DFT results

[r2SCAN+rVV10] C20H36N4O4P2S4 (P-1): valence-band separation E_v1 − E_v2 = 0.22 eV
[r²SCAN] FrLiSO4 (Pnma): NN S–O separation = 1.47 Å, NN Li–O separation = 1.90 Å, NN Fr–O separation = 3.28 Å